Relaxed structures from a DFT study of interstitial O near the interface of amorphous Al2O3 on monolayer MoS2

They can include metastable forms and reference structures, such as a clean host or a free molecule. Learned potentials proposed many of the starting structures, and made any amorphous part.

A periodic cell (Al60H8Mo16O95S32, charge -1, net moment 1 μB), relaxed in r2SCAN+rVV10:
211
Lattice="12.6898 0 0 0 10.9897 0 0 0 19.6064" pbc="T T T"
S 3.62 1.528 1.586
S 6.791 1.524 1.601
S 9.948 1.524 1.603
S 0.421 1.55 1.65
S 2.016 4.268 1.618
S 5.2 4.262 1.597
S 8.367 4.265 1.607
S 11.541 4.266 1.61
S 0.434 7.006 1.572
S 3.625 7.005 1.576
S 6.788 7.009 1.596
S 9.947 7.017 1.597
S 2.042 9.758 1.579
S 5.212 9.762 1.585
S 8.37 9.764 1.601
S 11.514 9.764 1.591
Mo 2.034 0.608 3.137
Mo 5.201 0.605 3.147
Mo 2.032 6.11 3.138
Mo 0.429 8.843 3.118
Mo 3.628 8.834 3.132
Mo 8.369 0.602 3.165
Mo 11.533 0.601 3.156
Mo 0.436 3.373 3.197
Mo 3.612 3.354 3.158
Mo 6.782 3.351 3.166
Mo 9.951 3.352 3.168
Mo 5.2 6.094 3.151
Mo 8.367 6.097 3.161
Mo 11.54 6.109 3.151
Mo 6.788 8.843 3.152
Mo 9.952 8.847 3.16
S 2.023 9.737 4.647
S 0.444 1.513 4.715
S 3.613 1.512 4.699
S 6.778 1.516 4.724
S 9.958 1.515 4.72
S 2.039 4.3 4.72
S 5.194 4.267 4.721
S 8.361 4.268 4.728
S 11.522 4.29 4.715
S 0.447 7.03 4.693
S 3.617 7.016 4.705
S 6.778 7.012 4.715
S 9.956 7.019 4.71
S 5.197 9.76 4.705
S 8.367 9.758 4.724
S 11.554 9.755 4.704
H 1.765 10.653 6.617
H 3.183 2.387 7.326
O 2.2 2.683 7.339
O 11.782 3.37 7.373
O 2.198 10.949 7.429
H 7.764 7.675 7.521
O 11.591 6.707 7.612
O 10.482 9.277 7.63
O 4.649 2.098 7.748
O 8.485 7.051 7.668
O 12.312 0.663 7.837
O 9.382 1.931 7.819
H 9.423 3.8 7.801
O 0.7 8.937 7.815
O 6.705 4.458 7.917
O 9.588 4.739 8.048
O 0.921 5.372 8.015
Al 11.079 1.931 8.142
O 3.802 4.837 8.064
Al 11.685 5.003 8.089
Al 10.177 7.668 8.119
Al 1.295 1.374 8.22
Al 11.968 9.91 8.209
Al 5.223 3.676 8.343
Al 0.737 7.165 8.252
O 2.638 7.593 8.271
Al 2.096 4.131 8.443
Al 2.489 9.407 8.432
O 4.435 9.971 8.436
Al 7.972 5.463 8.471
O 5.479 7.275 8.469
Al 5.075 0.672 8.675
Al 3.954 6.488 8.693
O 6.753 1.111 9.089
Al 8.477 1.482 9.232
O 0.539 2.835 9.222
Al 5.457 8.754 9.321
O 2.348 1.149 9.65
O 10.138 7.27 9.829
O 10.968 1.956 9.944
O 11.612 4.904 9.865
O 0.245 7.371 9.977
O 11.981 9.927 9.991
O 9.329 0.139 10.081
O 5.25 3.459 10.147
O 2.62 3.834 10.131
O 7.791 5.978 10.194
O 6.831 9.415 10.18
O 2.134 9.69 10.21
O 4.823 0.608 10.496
O 3.672 6.226 10.486
O 7.999 2.622 10.563
Al 11.821 3.34 10.632
Al 1.676 2.445 10.659
Al 11.552 6.48 10.726
Al 11.219 0.336 10.788
Al 6.185 1.973 10.804
Al 3.112 0.158 10.929
O 4.623 8.637 10.891
Al 0.568 8.905 10.88
Al 8.199 10.173 10.972
Al 3.993 4.532 11.06
Al 8.929 7.139 11.2
O 0.181 0.881 11.414
Al 6.872 5.546 11.623
Al 3.408 7.6 11.607
O 9.113 8.861 11.703
Al 5.63 9.989 11.706
O 0.5 3.258 11.832
O 7.053 0.222 11.956
Al 8.857 3.14 11.982
O 10.566 3.593 11.979
O 2.621 1.721 12.139
O 10.255 6.323 12.078
O 1.75 7.995 12.137
O 5.338 5.007 12.227
O 12.579 5.752 12.238
O 12.028 8.46 12.285
O 3.907 10.397 12.422
O 10.61 10.853 12.46
O 5.865 2.331 12.584
O 7.726 4.325 12.64
O 2.868 4.449 12.622
O 7.704 6.803 12.578
Al 0.762 1.572 12.906
Al 10.461 9.116 12.866
Al 10.949 4.994 13.042
Al 1.002 4.479 13.078
Al 0.448 7.232 13.12
O 8.839 1.841 13.151
O 6.223 9.07 13.161
O 4 7.179 13.304
Al 7.089 1.3 13.564
Al 3.217 2.767 13.596
Al 6.097 3.875 13.634
Al 10.327 1.077 13.678
O 1.436 0.088 13.822
Al 3.171 10.883 13.877
Al 3.372 5.655 14.006
Al 8.105 5.794 13.992
O 12.01 1.587 14.078
O 1.486 2.911 14.13
O 1.543 5.931 14.15
Al 4.918 8.446 14.132
O 12.179 4.396 14.283
O 9.645 4.877 14.258
O 9.479 8.735 14.379
O 4.345 3.952 14.456
O 3.758 1.361 14.656
O 6.569 5.318 14.742
O 12.088 7.224 14.659
Al 7.492 9.205 14.71
O 6.886 2.673 14.777
O 6.951 10.969 14.766
O 3.678 9.55 14.936
O 11.741 9.839 15.007
Al 0.285 0.033 15.129
O 9.78 0.494 15.195
Al 12.604 2.891 15.368
O 6.033 8.299 15.47
Al 0.071 5.704 15.639
O 8.473 6.661 15.608
Al 10.158 7.176 15.68
O 3.636 5.919 15.813
Al 9.928 4.402 15.973
Al 12.541 8.451 16.007
Al 10.056 9.854 15.984
O 10.818 2.877 16.202
Al 4.44 4.39 16.217
O 0.53 1.371 16.275
O 1.175 9.696 16.266
Al 4.101 1.504 16.403
O 11.018 5.722 16.362
O 8.262 9.68 16.38
Al 7.045 2.824 16.539
O 0.689 4.177 16.465
Al 7.125 5.589 16.512
Al 2.916 9.586 16.52
Al 7.09 0.086 16.602
O 0.971 7.068 16.614
Al 9.867 1.457 16.657
O 8.358 4.207 16.721
O 3.373 3.081 16.816
O 10.871 8.382 16.751
O 5.759 1.384 16.861
O 5.935 4.162 17.002
O 8.177 1.511 17.112
Al 2.643 6.674 17.116
O 3.045 0.264 17.213
Al 5.602 8.135 17.163
O 3.666 8.191 17.328
O 10.574 0.064 17.476
Al 1.977 3.879 17.614
O 6.376 6.713 17.633
Al 1.382 0.826 17.693
O 5.974 9.851 17.662
H 11.335 10.932 18.069
O 2.602 5.353 18.222
H 5.454 10.297 18.339
O 1.542 2.412 18.568
O 0.39 10.886 18.756
H 0.539 9.96 18.946
H 1.076 2.416 19.421

A periodic cell (Al60H8Mo16O95S32), relaxed in r2SCAN+rVV10:
211
Lattice="12.6898 0 0 0 10.9897 0 0 0 19.6064" pbc="T T T"
S 3.64 1.498 1.638
S 0.454 6.976 1.621
S 3.646 6.976 1.625
S 2.061 9.73 1.626
S 5.233 9.734 1.64
S 11.535 9.738 1.641
S 0.44 1.516 1.696
S 6.81 1.495 1.661
S 9.965 1.493 1.663
S 2.039 4.239 1.664
S 5.222 4.233 1.651
S 8.384 4.235 1.668
S 11.556 4.234 1.657
S 6.808 6.981 1.651
S 9.963 6.987 1.651
S 8.388 9.737 1.66
Mo 2.052 0.577 3.186
Mo 5.217 0.577 3.202
Mo 8.385 0.573 3.225
Mo 11.553 0.57 3.212
Mo 0.453 3.344 3.242
Mo 3.631 3.326 3.208
Mo 6.798 3.323 3.223
Mo 9.972 3.323 3.227
Mo 2.053 6.079 3.183
Mo 5.218 6.066 3.201
Mo 8.382 6.068 3.217
Mo 11.559 6.078 3.198
Mo 0.45 8.813 3.163
Mo 3.646 8.805 3.179
Mo 6.806 8.813 3.207
Mo 9.972 8.817 3.212
S 3.629 1.484 4.746
S 11.546 4.258 4.747
S 0.47 7 4.731
S 2.045 9.704 4.691
S 11.575 9.719 4.748
S 0.467 1.487 4.755
S 6.793 1.488 4.779
S 9.977 1.486 4.769
S 5.21 4.241 4.77
S 8.376 4.239 4.781
S 2.058 4.271 4.76
S 3.636 6.988 4.752
S 6.791 6.983 4.766
S 9.977 6.989 4.754
S 5.212 9.729 4.755
S 8.387 9.724 4.775
H 1.663 10.652 6.668
H 3.171 2.392 7.328
O 2.189 2.692 7.334
O 11.725 3.401 7.27
O 2.17 10.965 7.426
O 11.589 6.701 7.579
H 7.756 7.731 7.58
O 10.48 9.275 7.612
O 4.641 2.11 7.733
O 8.466 7.082 7.651
O 12.302 0.681 7.805
O 9.36 1.901 7.776
H 9.394 3.849 7.759
O 0.689 8.95 7.792
O 6.684 4.485 7.883
O 9.546 4.772 8.045
O 3.797 4.856 8.036
Al 11.699 4.981 8.044
O 0.93 5.385 7.987
Al 11.073 1.98 8.058
Al 10.177 7.656 8.102
Al 1.275 1.398 8.237
Al 0.731 7.174 8.235
Al 11.963 9.931 8.195
Al 5.21 3.693 8.328
O 2.63 7.612 8.263
Al 2.094 4.145 8.432
O 5.471 7.299 8.441
Al 2.485 9.426 8.431
O 4.418 9.989 8.426
Al 7.945 5.494 8.462
Al 5.067 0.686 8.671
Al 3.95 6.505 8.678
O 6.747 1.119 9.069
Al 8.472 1.483 9.211
O 0.557 2.837 9.256
Al 5.446 8.77 9.31
O 2.358 1.159 9.647
O 11.618 4.896 9.826
O 10.135 7.272 9.809
O 10.95 1.967 9.875
O 0.229 7.381 9.954
O 11.97 9.946 9.977
O 9.319 0.139 10.069
O 5.259 3.475 10.129
O 2.651 3.858 10.111
O 7.768 6.007 10.181
O 6.824 9.424 10.168
O 2.113 9.712 10.206
O 4.825 0.623 10.489
O 8.001 2.623 10.544
O 3.684 6.241 10.471
Al 1.71 2.482 10.645
Al 11.841 3.326 10.587
Al 11.546 6.462 10.697
Al 11.155 0.346 10.753
Al 6.192 1.98 10.795
Al 3.116 0.17 10.927
O 4.607 8.656 10.876
Al 0.554 8.904 10.872
Al 8.191 10.174 10.97
Al 4.007 4.554 11.056
Al 8.931 7.145 11.187
O 0.111 0.908 11.402
Al 6.874 5.565 11.621
Al 3.406 7.606 11.6
O 9.117 8.864 11.688
Al 5.624 9.999 11.701
O 0.508 3.257 11.821
O 7.05 0.23 11.944
O 10.577 3.579 11.949
Al 8.86 3.148 11.963
O 10.254 6.307 12.046
O 2.61 1.723 12.125
O 1.743 7.993 12.115
O 5.341 5.02 12.22
O 12.581 5.751 12.216
O 12.025 8.473 12.274
O 3.905 10.409 12.416
O 10.586 10.863 12.443
O 5.864 2.342 12.57
O 7.728 4.333 12.622
O 2.869 4.454 12.609
O 7.713 6.813 12.574
Al 0.754 1.588 12.891
Al 10.46 9.129 12.861
Al 10.949 4.982 13.018
O 8.833 1.854 13.138
Al 1.001 4.484 13.068
Al 0.44 7.234 13.102
O 6.216 9.075 13.149
O 3.995 7.183 13.295
Al 7.087 1.308 13.554
Al 3.216 2.772 13.588
Al 6.099 3.882 13.624
Al 10.321 1.089 13.664
O 1.423 0.092 13.796
Al 3.16 10.885 13.87
Al 3.366 5.66 14.001
Al 8.11 5.798 13.984
O 12.007 1.589 14.07
O 1.485 2.915 14.12
O 1.538 5.937 14.137
Al 4.912 8.451 14.125
O 9.648 4.877 14.24
O 12.178 4.399 14.267
O 4.344 3.957 14.445
O 9.471 8.745 14.368
O 3.748 1.364 14.646
O 12.082 7.229 14.644
O 6.572 5.323 14.732
Al 7.492 9.208 14.7
O 6.882 2.679 14.768
O 6.95 10.973 14.753
O 3.663 9.548 14.927
O 11.739 9.842 14.982
Al 0.27 0.052 15.108
O 9.779 0.501 15.184
Al 12.601 2.9 15.36
O 6.031 8.303 15.46
Al 0.07 5.711 15.624
O 8.478 6.664 15.599
Al 10.163 7.18 15.671
O 3.628 5.918 15.811
Al 9.928 4.409 15.958
Al 12.539 8.46 15.986
Al 10.051 9.859 15.967
O 10.818 2.885 16.19
Al 4.444 4.392 16.204
O 0.528 1.378 16.266
O 1.161 9.718 16.277
Al 4.097 1.51 16.393
O 11.02 5.727 16.351
O 8.26 9.687 16.372
Al 7.045 2.832 16.529
O 0.688 4.185 16.453
Al 7.128 5.597 16.504
Al 2.906 9.588 16.513
Al 7.088 0.093 16.59
Al 9.863 1.467 16.642
O 0.972 7.081 16.596
O 8.359 4.213 16.711
O 10.873 8.393 16.738
O 3.374 3.089 16.811
O 5.755 1.389 16.852
O 5.936 4.171 16.996
O 8.175 1.517 17.103
Al 2.637 6.677 17.113
O 3.048 0.268 17.207
Al 5.601 8.143 17.153
O 3.662 8.196 17.324
O 10.576 0.076 17.464
Al 1.973 3.885 17.603
O 6.381 6.725 17.628
Al 1.379 0.821 17.68
O 5.973 9.86 17.656
H 11.321 10.954 18.073
O 2.579 5.362 18.231
H 5.401 10.332 18.27
O 1.54 2.412 18.564
H 0.488 9.931 18.813
O 0.434 10.888 18.801
H 1.056 2.428 19.403

A periodic cell (Al60H8Mo16O95S32), relaxed in r2SCAN+rVV10:
211
Lattice="12.6898 0 0 0 10.9897 0 0 0 19.6064" pbc="T T T"
S 3.544 1.633 1.514
S 6.708 1.633 1.514
S 9.877 1.632 1.52
S 1.941 4.377 1.538
S 5.12 4.376 1.512
S 8.29 4.38 1.51
S 11.473 4.379 1.508
S 0.367 7.127 1.492
S 3.547 7.118 1.507
S 6.707 7.125 1.518
S 9.87 7.136 1.51
S 1.971 9.866 1.526
S 5.13 9.87 1.516
S 8.291 9.874 1.517
S 11.438 9.876 1.524
S 0.339 1.648 1.582
Mo 1.957 0.721 3.072
Mo 5.125 0.715 3.073
Mo 8.289 0.715 3.074
Mo 11.455 0.71 3.09
Mo 0.357 3.484 3.106
Mo 3.538 3.462 3.078
Mo 6.706 3.463 3.075
Mo 9.882 3.474 3.068
Mo 1.953 6.217 3.064
Mo 5.123 6.202 3.075
Mo 8.292 6.208 3.069
Mo 11.468 6.218 3.052
Mo 3.553 8.942 3.071
Mo 0.349 8.953 3.055
Mo 6.713 8.957 3.078
Mo 9.873 8.962 3.083
S 0.363 1.633 4.646
S 3.543 1.625 4.624
S 6.706 1.632 4.636
S 9.872 1.643 4.628
S 1.957 4.399 4.643
S 5.121 4.372 4.637
S 8.295 4.378 4.633
S 11.455 4.415 4.619
S 0.362 7.129 4.617
S 3.539 7.118 4.634
S 6.708 7.121 4.634
S 9.886 7.125 4.622
S 1.942 9.852 4.585
S 5.125 9.873 4.635
S 8.291 9.877 4.643
S 11.468 9.866 4.638
H 1.979 10.6 6.574
H 8.526 6.692 6.747
H 9.123 2.074 7.116
H 3.215 2.318 7.28
O 2.244 2.621 7.329
O 11.374 3.538 7.343
O 2.316 10.885 7.438
O 4.713 2.003 7.748
O 11.644 6.608 7.711
O 8.562 6.795 7.71
O 10.535 9.16 7.693
O 12.368 0.645 7.84
O 6.558 4.554 7.798
O 9.504 1.676 7.905
O 0.755 8.911 7.861
O 3.81 4.768 8.088
Al 11.997 4.921 8.123
O 1.064 5.352 8.06
Al 1.373 1.291 8.205
Al 11.316 2.063 8.217
Al 10.225 7.564 8.23
Al 11.998 9.88 8.233
Al 5.217 3.592 8.336
Al 0.78 7.159 8.299
O 2.722 7.571 8.294
O 4.586 9.867 8.448
Al 2.158 4.031 8.476
Al 7.086 6.016 8.505
O 5.595 7.106 8.54
Al 2.547 9.371 8.467
Al 5.18 0.597 8.685
Al 3.938 6.397 8.735
O 6.844 1.094 9.116
O 0.518 2.773 9.171
Al 8.554 1.42 9.403
Al 5.578 8.693 9.382
O 2.382 1.103 9.651
O 11.584 4.868 9.867
O 10.929 1.958 9.981
O 0.274 7.334 10.014
O 10.139 7.271 9.951
O 12.045 9.919 10.019
O 5.263 3.404 10.145
O 9.392 0.08 10.19
O 2.62 3.751 10.164
O 7.686 5.399 10.152
O 2.202 9.653 10.235
O 7.489 6.944 10.3
O 6.919 9.399 10.263
O 4.88 0.562 10.498
O 3.709 6.164 10.502
Al 1.605 2.362 10.645
O 8.028 2.593 10.648
Al 11.775 3.337 10.716
Al 11.27 0.315 10.831
Al 6.199 1.954 10.848
Al 11.574 6.439 10.773
Al 3.156 0.155 10.948
O 4.704 8.554 10.907
Al 0.619 8.873 10.915
Al 4.007 4.456 11.086
Al 8.267 10.156 11.129
O 0.242 0.923 11.382
Al 9.04 7.293 11.422
Al 3.464 7.548 11.636
O 0.501 3.255 11.845
Al 6.887 5.61 11.772
Al 5.664 9.953 11.754
O 7.068 0.205 12.023
O 9.23 8.95 11.955
O 2.646 1.681 12.145
Al 8.846 3.149 12.079
O 10.558 3.587 12.055
O 1.812 7.944 12.143
O 10.309 6.299 12.152
O 5.351 4.989 12.258
O 12.618 5.723 12.255
O 12.115 8.468 12.342
O 3.946 10.357 12.425
O 10.719 10.907 12.524
O 5.866 2.311 12.623
O 2.904 4.404 12.636
O 7.718 4.319 12.744
O 7.821 6.772 12.735
Al 0.793 1.561 12.923
Al 1.04 4.452 13.095
Al 10.978 4.983 13.126
Al 0.512 7.194 13.141
Al 10.672 9.211 13.14
O 8.835 1.829 13.219
O 6.254 9.025 13.2
O 4.051 7.137 13.327
Al 7.087 1.272 13.629
Al 3.248 2.725 13.607
Al 10.346 1.112 13.728
Al 6.1 3.846 13.695
O 1.447 0.057 13.804
Al 3.185 10.844 13.875
Al 3.414 5.612 14.029
O 12.037 1.591 14.095
O 1.517 2.881 14.14
Al 8.133 5.723 14.13
O 1.593 5.897 14.158
Al 4.946 8.405 14.177
O 12.217 4.375 14.321
O 9.674 4.826 14.339
O 4.359 3.915 14.49
O 9.501 8.666 14.521
O 3.78 1.314 14.664
O 12.139 7.173 14.671
O 6.877 2.638 14.835
O 6.564 5.285 14.826
Al 7.515 9.168 14.777
O 6.972 10.929 14.821
O 3.687 9.509 14.937
O 11.735 9.767 14.859
Al 0.283 10.971 15.102
O 9.816 0.458 15.23
Al 12.63 2.859 15.396
O 6.055 8.267 15.52
Al 0.093 5.668 15.675
O 8.484 6.589 15.74
O 3.674 5.894 15.831
Al 10.142 7.167 15.778
Al 12.575 8.388 15.996
Al 9.945 4.38 16.063
Al 10.044 9.827 16.058
O 10.835 2.848 16.246
O 1.163 9.651 16.194
O 0.526 1.312 16.268
Al 4.454 4.358 16.261
Al 4.111 1.458 16.418
O 11.041 5.713 16.415
O 0.71 4.14 16.494
Al 2.901 9.546 16.512
O 8.268 9.652 16.458
Al 7.05 2.78 16.601
Al 7.117 5.539 16.614
O 1.001 7.025 16.636
Al 7.089 0.048 16.666
Al 9.884 1.426 16.7
O 3.386 3.035 16.827
O 8.365 4.157 16.793
O 10.941 8.388 16.779
O 5.763 1.342 16.906
O 5.938 4.114 17.072
Al 2.674 6.639 17.133
O 3.034 0.219 17.208
O 8.191 1.467 17.153
Al 5.597 8.106 17.211
O 3.664 8.17 17.338
O 10.602 0.021 17.495
Al 2.005 3.844 17.634
Al 1.387 0.806 17.693
O 6.348 6.678 17.701
O 5.972 9.816 17.712
H 11.376 10.869 18.074
O 2.66 5.31 18.226
H 5.45 10.256 18.393
O 1.554 2.38 18.571
O 0.356 10.836 18.682
H 0.598 10.009 19.101
H 1.021 2.389 19.388

A periodic cell (Al60H8Mo16O95S32), relaxed in r2SCAN+rVV10:
211
Lattice="12.6898 0 0 0 10.9897 0 0 0 19.6064" pbc="T T T"
S 3.523 1.688 1.502
S 6.686 1.689 1.495
S 9.858 1.687 1.502
S 1.919 4.429 1.53
S 5.098 4.431 1.501
S 8.269 4.436 1.493
S 11.455 4.434 1.496
S 0.349 7.179 1.481
S 3.526 7.171 1.498
S 6.684 7.179 1.506
S 9.851 7.189 1.495
S 1.953 9.918 1.516
S 5.108 9.922 1.503
S 8.27 9.925 1.499
S 11.419 9.929 1.51
S 0.32 1.703 1.573
Mo 11.448 6.272 3.04
Mo 0.329 9.007 3.042
Mo 1.938 0.775 3.061
Mo 5.106 0.769 3.056
Mo 8.267 0.769 3.053
Mo 11.435 0.762 3.074
Mo 0.336 3.537 3.098
Mo 3.518 3.516 3.069
Mo 6.687 3.518 3.059
Mo 9.86 3.532 3.051
Mo 1.933 6.269 3.055
Mo 5.103 6.256 3.065
Mo 8.273 6.263 3.054
Mo 3.533 8.996 3.062
Mo 6.693 9.011 3.064
Mo 9.853 9.016 3.067
S 0.342 1.685 4.635
S 3.527 1.677 4.61
S 6.687 1.686 4.618
S 9.848 1.7 4.601
S 5.105 4.425 4.626
S 8.274 4.434 4.617
S 1.937 4.451 4.635
S 11.43 4.469 4.61
S 0.341 7.184 4.606
S 3.518 7.171 4.624
S 6.691 7.177 4.622
S 9.865 7.18 4.608
S 1.919 9.907 4.572
S 5.107 9.929 4.622
S 8.272 9.933 4.626
S 11.446 9.92 4.623
H 2.041 10.582 6.561
H 8.38 6.923 6.766
H 9.358 1.737 6.929
H 3.301 2.323 7.271
O 2.325 2.609 7.312
O 11.402 3.502 7.333
O 2.386 10.859 7.425
O 10.593 9.142 7.644
O 11.677 6.58 7.687
O 8.549 6.879 7.718
O 12.469 0.609 7.809
O 9.674 1.414 7.78
O 4.786 2.013 7.768
O 6.605 4.599 7.936
O 0.801 8.882 7.853
O 3.856 4.753 8.125
Al 12.026 4.891 8.106
O 1.097 5.329 8.053
Al 1.452 1.274 8.179
Al 11.402 2.011 8.187
Al 10.259 7.552 8.18
Al 12.047 9.864 8.204
Al 0.813 7.13 8.295
O 2.768 7.549 8.309
Al 5.276 3.595 8.395
O 4.61 9.869 8.446
Al 2.189 4.004 8.479
Al 2.575 9.347 8.463
Al 7.149 6.058 8.606
O 5.641 7.123 8.6
Al 5.222 0.588 8.687
Al 3.987 6.383 8.764
O 0.593 2.758 9.12
O 6.883 1.068 9.162
Al 8.624 1.435 9.249
Al 5.571 8.706 9.395
O 2.411 1.077 9.654
O 8.503 3.197 9.674
O 11.612 4.855 9.851
O 10.129 7.239 9.894
O 11.033 1.915 9.951
O 0.279 7.315 10.003
O 12.05 9.895 9.995
O 9.399 0.125 10.178
O 5.291 3.375 10.201
O 2.646 3.728 10.174
O 2.216 9.623 10.234
O 7.608 6.216 10.319
O 6.922 9.361 10.27
O 4.878 0.53 10.501
O 3.721 6.151 10.529
Al 1.62 2.34 10.634
Al 11.764 3.333 10.707
Al 11.557 6.433 10.746
Al 11.287 0.292 10.816
Al 6.135 1.872 10.902
O 7.97 2.481 10.891
O 4.705 8.542 10.923
Al 0.617 8.856 10.901
Al 3.153 0.122 10.959
Al 4.008 4.439 11.108
Al 8.266 10.167 11.072
Al 8.95 7.172 11.307
O 0.266 0.852 11.401
Al 3.453 7.544 11.648
O 0.501 3.223 11.821
Al 6.844 5.643 11.792
O 9.184 8.87 11.827
Al 5.675 9.919 11.776
O 7.066 0.2 12.024
O 10.585 3.574 12.062
O 10.266 6.269 12.11
O 1.795 7.937 12.149
O 2.652 1.659 12.152
Al 8.898 3.187 12.229
O 5.334 4.969 12.294
O 12.596 5.708 12.254
O 12.081 8.425 12.313
O 3.953 10.34 12.438
O 10.684 10.842 12.505
O 2.896 4.385 12.647
O 5.841 2.281 12.667
O 7.707 4.353 12.717
O 7.764 6.822 12.744
Al 0.807 1.52 12.926
Al 10.566 9.115 13.001
Al 1.032 4.423 13.085
Al 10.99 4.996 13.113
Al 0.494 7.18 13.138
O 6.25 9.021 13.226
O 8.856 1.814 13.28
O 4.041 7.13 13.338
Al 3.25 2.706 13.618
Al 10.365 1.037 13.738
Al 7.088 1.256 13.656
Al 6.089 3.841 13.71
O 1.466 0.028 13.829
Al 3.203 10.826 13.895
Al 3.406 5.598 14.034
O 12.044 1.551 14.09
O 1.511 2.857 14.134
Al 8.125 5.76 14.117
O 1.579 5.878 14.153
Al 4.949 8.385 14.199
O 12.213 4.355 14.311
O 9.654 4.803 14.302
O 4.353 3.904 14.506
O 9.511 8.661 14.47
O 3.785 1.302 14.682
O 12.127 7.163 14.672
O 6.892 2.64 14.84
O 6.573 5.282 14.827
Al 7.526 9.149 14.781
O 6.978 10.914 14.835
O 3.704 9.497 14.962
O 11.761 9.766 14.959
Al 0.312 10.955 15.135
O 9.821 0.43 15.245
Al 12.631 2.84 15.389
O 6.068 8.245 15.534
Al 0.103 5.652 15.664
O 8.503 6.588 15.724
O 3.674 5.888 15.832
Al 10.17 7.144 15.766
Al 9.945 4.353 16.034
Al 12.581 8.388 16.011
Al 10.083 9.807 16.052
O 10.84 2.827 16.231
O 0.549 1.311 16.275
Al 4.452 4.353 16.277
O 1.193 9.64 16.255
Al 4.126 1.45 16.434
O 11.045 5.678 16.39
O 8.293 9.628 16.448
O 0.718 4.126 16.483
Al 2.932 9.539 16.544
Al 7.059 2.767 16.608
Al 7.132 5.526 16.611
O 1.005 7.012 16.63
Al 7.113 0.028 16.675
Al 9.895 1.405 16.705
O 3.393 3.023 16.841
O 8.375 4.146 16.786
O 10.936 8.35 16.794
O 5.78 1.329 16.91
O 5.945 4.105 17.07
Al 2.677 6.632 17.136
O 3.057 0.214 17.234
O 8.203 1.455 17.159
Al 5.619 8.087 17.227
O 3.685 8.152 17.358
O 10.609 0.01 17.516
Al 2.003 3.831 17.633
Al 1.401 0.793 17.702
O 6.376 6.66 17.71
O 5.997 9.799 17.723
H 11.39 10.883 18.091
O 2.665 5.297 18.221
H 5.488 10.237 18.415
O 1.552 2.373 18.574
O 0.37 10.852 18.724
H 0.546 9.947 18.984
H 1.011 2.382 19.387
